cation-codoped polar orthorhombic HfO2 containing Sr (6.25% of cation sites) and Mo (6.25% of cation sites) (stress-free, one quasi-random Hf28Sr2Mo2O64 cell) was studied in r2SCAN+rVV10, where its effective coordination number (ECN) of Sr equals 6.8, its average bond distance of Sr to its bonded neighbors equals 2.385 Å, its effective coordination number (ECN) of Hf equals 6.6, its average bond distance of Hf to its bonded neighbors equals 2.128 Å, its effective coordination number (ECN) of Mo equals 5.9 and its average bond distance of Mo to its bonded neighbors equals 1.954 Å.

Within HSE06-D3(BJ)//r2SCAN+rVV10, the reaction Zr* + 4 F* + 2 CO(g) → ZrF4(CO)2(g) at the added Zr atom (originally bonded to 6 F) on β-ZrF4(100) with one added ZrF4 unit (1.54 nm² cell) (remark: not checked against measurements) is found to have an overall reaction energy, normalised to the number of atoms removed of 1.11 eV.

One H2 molecule in amorphous LaAlO3 network (at one cell's lowest site, centred 2.44 Å from the nearest atom of the undisturbed glass, closest contact H to O 2.28 Å) was studied in r2SCAN+rVV10 (remark: not checked against measurements; a learned potential made the glass; a structure isn't fully relaxed), where its solution energy E_sol (gas-phase reference, negative = bound) equals -0.02 eV and its ZPE correction to the solution energy equals 0.11 eV.

Within HSE06 ΔSCF on r2SCAN+rVV10 geometries, a surface O atom (bonded to 5 Al; 2.2 Å below the adsorbate-free surface's top heavy atom; one of 2 alike) beside reacted SiCl2 (split into Si (on O) and 2 × Cl (on Al)) on Al2O3(0001) (α phase, clean surface) (coverage 0.73 per nm²) (remark: its lab check passed, but had no case like this; other products may be lower) is found to have a binding energy E_b of the oxygen 1s level with respect to the vacuum level of the surface without adsorbates (calibrated to one measured line) of 535.61 eV and a XPS chemical shift of O 1s from the substrate component of 0.38 eV.

A surface Ti atom (bonded to 8 Si, and to Cl of the adsorbate; 0.1 Å above the adsorbate-free surface's top heavy atom; one of 2 alike) beside intact adsorbed MoOCl4 on bare C54-TiSi2(001) (coverage 0.64 per nm²) was studied in PBEsol ΔSCF on r2SCAN+rVV10 geometries (remark: its lab check passed, but had no case like this; the thin slab distorts; the surface is metastable, as it has a lower form; partly dissociated, with a bond stretched by over 18%; its calibration, in a metal, may not carry over; at best metastable, as a reacted form is lower), where its binding energy of the Ti 2p3/2 photoemission line (zero at the Fermi level, calibrated using one measured line) equals 453.97 eV.

Within rev-vdW-DF2, Co(acac)2 adsorbed on Si-terminated CoSi2(111) precovered with 4.0 CH3 per nm² (1.49 nm² cell, acac: acetylacetonate) (remark: the surface itself rearranges) is found to have a Bader net charge Q_ads of -1.98 e, a work function shift upon adsorption of -0.91 eV and a highest harmonic wavenumber of the adsorbate of 3082 1/cm.

a cluster of 2 Ru atoms on the bare GaAs(110) surface (lowest form found, including any reaction with the surface) was studied in rev-vdW-DF2 (remark: the same calculation in r2SCAN+rVV10 missed its lab check; an atom lies within the surface; it reacts with the surface, and a lower structure may well be missing), where its energy gain per atom on clustering of isolated adatoms (positive if clustering is favorable) equals 0.69 eV and its per-atom energy with the bulk metal as zero equals 1.35 eV.

Within r2SCAN ΔSCF, an In atom (neighbours O at 2.06, 2.10, 2.14, 2.14 and 2.18 Å; nearest metal Zn at 3.01 Å) in amorphous In-Ga-Zn oxide (In:Ga:Zn = 1:3:6) (defect-free, quenched sample 7) (remark: not checked against measurements; a learned potential made the glass) is found to have an In 3d core-level binding energy shift relative to the In average in the defect-free film of 0.01 eV.

Within optB86b-vdW on r2SCAN geometries, vacancy-mediated migration of La in trigonal Al3Ni2 (space group #164) (on Al's site, paired with a vacancy of Al) (remark: not checked against measurements; the host rearranges differently round the pair and the lone vacancy) is found to have a vacancy–solute binding energy, positive for attraction of 2.95 eV.

S hopping between interstitial positions in zinc-blende carborundum (path: the lowest for long-range travel, charge 0) was studied in r2SCAN meta-GGA (remark: depends on the cell's size; not checked against measurements), where its E_m equals 1.30 eV, its migration volume (positive if pressure raises the barrier) equals 0.7 Å^3, its rate of change of the diffusion barrier with equibiaxial tensile strain in the (001) plane, lowest value over orientations equals -74 meV/%, its strain derivative of the migration barrier for biaxial strain in the (001) plane (tensile positive), maximum over orientations equals 105 meV/%, its minimum strain derivative of the migration barrier over orientations, uniaxial stress along [110] (tensile strain positive) equals -63 meV/% and its (∂E_m/∂ε)_max over orientations, uniaxial stress along [110], tension positive equals 175 meV/%.

Within r2SCAN meta-GGA, an Ag dopant on a Mg site (Ag_Mg) in rock-salt magnesium monoxide (net spin 1 μB at charge 0 and 0 μB at charge -1) (remark: such values missed their lab check) is found to have a relaxation energy in charge state 0, from the equilibrium geometry of charge state -1 of 1.09 eV, a Huang–Rhys factor for lattice relaxation after the charge-state change -1 → 0, evaluated in charge state 0 of 16, an effective vibrational energy ħΩ of the charge 0 state along the 0/-1 configuration coordinate of 59 meV, a relaxation energy in charge state -1, from the equilibrium geometry of charge state 0 of 1.23 eV, a Huang–Rhys factor for lattice relaxation after the charge-state change 0 → -1, evaluated in charge state -1 of 18 and an effective vibrational energy ħΩ of the charge -1 state along the 0/-1 configuration coordinate of 61 meV.

Within PBEsol on r2SCAN geometries, As_Os at the (0001) I2 stacking fault in hexagonal Os (osmium) (space group #194) (remark: not checked against measurements; the reference site may not be converged) is found to have a segregation energy at the site closest to the fault plane (negative = bound) of -0.717 eV.

A surface Hf atom (bonded to 6 O, and to O of the adsorbate; 2.0 Å below the adsorbate-free surface's top heavy atom) beside intact adsorbed Mo(CO)6 on hydroxylated m-HfO2(-111) surface with terminal OH, bridging OH and H2O coverages of 2.3, 2.3 and 2.3 nm⁻² (coverage 0.76 per nm²) was studied in HSE06 ΔSCF on r2SCAN+rVV10 geometries (remark: its lab check passed, but had no case like this; less sure for a transition metal in a compound), where its XPS chemical shift of Hf 4f7/2 from the substrate component equals 0.34 eV.

Within RPBE//rev-vdW-DF2, the reaction Mo(CH2CHCH2)Cp(CO)2* + O* → Mo(CH2CHCH2)Cp(CO)* + CO2* on Mo(111) (remark: the barrier may be far too high, as the path may not begin at the reactant's lowest pose; only an estimate, as no saddle converged) is found to have an activation energy relative to the separately adsorbed reactants of 1.53 eV.

Within r2SCAN+rVV10 on rescaled r2SCAN geometries, an interstitial F atom (F_i) in hexagonal ZrB2 (zirconium boride) (space group #191) (under 1 bar each of HF and H2, if no compound forms) (remark: not checked against measurements) is found to have a common logarithm of the equilibrium F-to-host atom ratio in solid solution at 100 °C of -77.4, a common logarithm of the equilibrium F-to-host atom ratio in solid solution at 400 °C of -45.2 and a common logarithm of the equilibrium F-to-host atom ratio in solid solution at 800 °C of -30.2.

dissociation of adsorbed Si2Cl6 into 2 adsorbed SiCl3 on the Si-terminated NiSi2(111) surface precovered with 15.6 Si per nm² (1.15 nm² cell) was studied in harmonic transition-state theory on RPBE//rev-vdW-DF2 (remark: a lower path, on which other bonds change too, may exist; only an estimate, as no saddle converged; may be too fast, as any rise to the separated fragments isn't counted; further bonds break past the saddle), where its log10 of the reaction probability per incident gas molecule at 300 °C equals -32.0.

An Au dopant on a Ge site (Au_Ge) in cristobalite-like germanium(IV) selenide (space group #122) was studied in DD-RSH-CAM, where its shortest Au–Se bond length, q = +3 equals 2.57 Å, its off-center displacement of Au (charge state +3) equals 1.72 Å, its shortest Au–Se bond length, q = +2 equals 2.45 Å, its off-center displacement of Au (charge state +2) equals 1.82 Å, its shortest Au–Se bond length, q = +1 equals 2.45 Å and its off-center displacement of Au (charge state +1) equals 1.64 Å.

Within r2SCAN ΔSCF on r2SCAN+rVV10 geometries, a Cl atom (in AlCl; bonded to Al; accepting an H bond from O) of the adsorbed product of the step O-H* + O-AlMeCl* → (O)2AlCl* + CH4 (earlier: AlMe2Cl monomer binds at O-H and loses Me as CH4) on OH-terminated amorphous InGaZnO4 (6.9 OH nm⁻²) (coverage 0.86 per nm²) (remark: its lab check passed, but had no case like this; one small patch, and a learned potential made the glass; the surface is metastable, as it has a lower form; the product may have lower forms) is found to have a binding energy E_b of the chlorine 2p3/2 level with respect to the vacuum level of the surface without adsorbates (calibrated to one measured line) of 203.39 eV.

An interstitial H atom (H_i) in cuprite (red copper oxide) (net spin 1 μB at charge 0 and 0 μB at charge -1, in a metastable form at charge -1) was studied in HISS, where its mass-weighted lattice relaxation ΔQ between the 0 and -1 charge states equals 2.02 amu^½ Å and its maximum atomic displacement between charge states 0 and -1 equals 0.10 Å.

One N2 molecule in amorphous Ga2O3 network (at one cell's bottleneck, in a ring of 5 Ga and 5 O atoms, centred 1.44 Å from the nearest atom of the undisturbed glass, closest contact N to Ga 2.26 Å) was studied in PBE0-D3(BJ) on r2SCAN+rVV10 geometries (remark: not checked against measurements; a learned potential made the glass; bonds of the glass change; for the intact gas, which may also react with the glass; a lower path may be missing), where its permeation barrier (highest point on the lowest-barrier path through the glass, relative to the free gas) equals 3.97 eV and its energy barrier for diffusion along the easiest path through the glass (highest point minus lowest-energy site) equals 2.96 eV.

A C atom (in C5H5Mg; bonded to H, 2 C and Mg; one of 5 alike) of reacted MgCp2 (split into C5H5Mg (on Pd) and C5H5 (on Pd)) on clean Pd(111) surface (coverage 0.95 per nm²) was studied in r2SCAN ΔSCF on r2SCAN+rVV10 geometries (remark: not checked against measurements; other products may be lower), where its initial-state part of the C 1s shift (relative to C bonded to H, 2 C and Mg in gaseous MgCp2, after adding the adsorbate-free surface's work function) equals 0.92 eV.

Within r2SCAN meta-GGA, a Cd dopant on a Ta site (Cd_Ta) in orthorhombic Ta3N5 (tritantalum pentanitride) (space group #63) (on the 8f site with 6 N neighbours at a mean 2.09 Å) is found to have an unpaired electron count at charge +3 of 0.0, an unpaired electron count at charge 0 of 1, an unpaired electron count at charge -1 of 0.0 and an unpaired electron count at charge -3 of 0.0.

Within GGA-PBEsol, InAs (space group F-43m) (under a constant hydrostatic tension of 2 GPa, in tension along [111], other stresses relaxed, stress and strain counted from the hydrostatic state) (remark: not checked against measurements) is found to have an ideal strength in tension (first peak of the true stress vs. strain curve) of 7.89 GPa and an ε_eng at peak tensile stress of 15 %.

The band of the C-C stretch of CH2 bonded to C and Ru (mixed with the C-C stretch of CH3 bonded to C; one mode per cell) at the reacting site after the step Ru(dmbd)(CO)3 → Ru(dmbd)(CO)2* + CO* (dmbd = 2,3-dimethylbutadiene) on clean W(110) surface (1.1 nm² cell) was studied in r2SCAN+rVV10 (remark: such values missed their lab check in r2SCAN+rVV10; the product may have lower forms), where its ν̃_harm equals 1299 1/cm.

Within r2SCAN+rVV10, an O atom (bonded to N of the surface) of reacted O3 (split into OH (with H from the slab, on Si), O (on Si) and O (on N)) on β-Si3N4(0001) with 6.0 Si-H and 6.0 NH per nm² (coverage 0.67 per nm²) (remark: other products may be lower) is found to have an oxygen–nitrogen bond distance to the surface of 1.27 Å and a perpendicular height above the outermost heavy atom of the adsorbate-free substrate of 1.4 Å.

An ordered monolayer of the alkyne C8H6 (R-C≡CH → RCC* + ½ H2, R = phenyl) on bare Ni(111) surface (4.81 molecules per nm², 2 per cell) was studied in r2SCAN+rVV10 on rev-vdW-DF2 geometries (remark: not checked against measurements; uncertain by about 0.2 μB), where its adsorption-induced change in the spin magnetic moment of the ferromagnetic slab equals -1.2 μB per molecule.

A Mg dopant on a Zr site (Mg_Zr) in monoclinic zirconium(IV) oxide (net spin 1 μB at charge -1 and 0 μB at charge -2) was studied in r2SCAN meta-GGA (remark: one charge is never the lowest (negative U); such values missed their lab check), where its effective vibrational energy ħΩ of the charge -1 state along the -1/-2 configuration coordinate equals 30 meV, its relaxation energy in charge state -2, from the equilibrium geometry of charge state -1 equals 1.09 eV, its Huang–Rhys factor for lattice relaxation after the charge-state change -1 → -2, evaluated in charge state -2 equals 23, its effective vibrational energy ħΩ of the charge -2 state along the -1/-2 configuration coordinate equals 41 meV and its luminescence band width at 0 K for capture of an electron by the defect with charge -1 equals 0.59 eV.

Within BEEF-vdW on rev-vdW-DF2 geometries, an ordered monolayer of the sulfonic acid C8H18O3S (R-SO3H → RSO3* + ½ H2, R = octyl) on bare TiN(100) (3.2 molecules per nm², 2 per cell) (remark: not checked against measurements) is found to have a ΔE_rxn per molecule (vs uncoated surface + gas, negative if favourable) of -2.88 eV and a substrate work function before coating of 3.15 eV.

A pair made of an interstitial Ni atom and a substitutional Ga atom (Ni_i–Ga_Si) in diamond cubic elemental silicon (in its lowest form at each charge) was studied in r2SCAN meta-GGA, where its defect relaxation volume for q = 0 equals 8.8 Å^3, its minimum dE_f/dε over defect orientations for biaxial tensile strain in the (001) plane, charge state 0 equals -82 meV/%, its maximum dE_f/dε over defect orientations for biaxial tensile strain in the (001) plane, charge state 0 equals -38 meV/%, its strain derivative of the defect formation energy for uniaxial stress along [110] (tensile strain positive), charge state 0, minimum over defect orientations equals -54 meV/% and its highest slope of formation energy vs. tensile strain among defect orientations, uniaxial stress along [110], charge 0 equals 19 meV/%.

Within r2SCAN meta-GGA, an O atom (bonded to 2 In and 1 Ga; 2.63 Å from the defect) at an O vacancy (charge 0; the missing O was bonded to 1 In and 2 Ga; nearest metals Ga at 1.6 Å, In at 1.7 Å, Ga at 1.9 Å, Ga at 3.0 Å and Ga at 3.4 Å) in amorphous In-Ga oxide (In:Ga = 1:2) (remark: not checked against measurements; a learned potential made the glass; with the core hole its sign may differ) is found to have an O 1s XPS binding energy shift (initial-state approximation) referenced to the mean of all O sites in the defect-free film of -0.33 eV and a defect-induced initial-state shift in the O 1s binding energy of the same atom of 0.09 eV.

Within r2SCAN molecular dynamics, the recoil ejection of GeCl from the surface of Cl-passivated 2×1 Ge(100) surface with each dimer atom capped by a single Cl (kick 25° from the outward normal at a random open azimuth to the group GeCl as a whole, which has 3 Ge-Ge bonds to the surface and whose Ge lies 2.03 Å below the highest atom, 1.28 nm² cell at 0 K, one trajectory after a recoil of 6.356 eV, the departing fragment being the kicked atoms with any ligands that hung on them, less any that have broken away) is found to have a restoring (binding) force on the ejecting fragment at 18.79 fs of 2.70 eV/Å, a restoring (binding) force on the ejecting fragment at 36.4 fs of 3.05 eV/Å, a restoring (binding) force on the ejecting fragment at 61.09 fs of 1.06 eV/Å, a restoring (binding) force on the ejecting fragment at 91.37 fs of 0.69 eV/Å, a restoring (binding) force on the ejecting fragment at 122.53 fs of 0.61 eV/Å and a restoring (binding) force on the ejecting fragment at 158.26 fs of 0.77 eV/Å.

Within GGA-PBEsol, an A-step kink (close-packed edge, square microfacet) on (111) terraces of cubic Rh (elemental rhodium) (space group #225) (unreconstructed, from the vicinal (659) surface with kinks 9.3 Å apart and terraces 8.8 Å wide, mean over the Rh atoms with 7 neighbours within 3.20 Å) is found to have a displacement Δz from the ideal bulk site along the outward normal of the vicinal surface of -0.12 Å, an average bond length change relative to bulk of -2.1 % and an ε_d − E_F (occupied states only) of -2.34 eV.